Computed values

At the DD-RSH-CAM level, Sn on C's site in C (Fd-3m) (remark: not converged with the cell's size) shows an E_ZPL (electron capture, initial charge +1) of 5.17 eV, a lattice reorganization energy λ (e⁻ capture, initial q = +1) of 0.18 eV, a mean energy of the phonons coupled to electron capture by a center of charge +1 of 149 meV, a Huang–Rhys factor S (lower bound, electron capture, q = +1) of 1.2, a classical electron capture barrier ΔEb (initial charge +1) of 35.48 eV and a peak emission energy Eem for electron capture at charge +1 (if radiative) of 4.99 eV. At the DD-RSH-CAM level, a Cr atom occupying a Sc lattice site (CrSc) in Al7ScN8 (Cm, monoclinic) (alloy with an ordered atomic arrangement) (remark: this method missed its lab check on levels) shows an E_ZPL (electron capture, initial charge +1) of 3.24 eV, a lattice reorganization energy λ (e⁻ capture, initial q = +1) of 1.01 eV, a mean energy of the phonons coupled to electron capture by a center of charge +1 of 96 meV, a Huang–Rhys factor S (lower bound, electron capture, q = +1) of 10.6, a classical electron capture barrier ΔEb (initial charge +1) of 1.24 eV and a peak emission energy Eem for electron capture at charge +1 (if radiative) of 2.23 eV.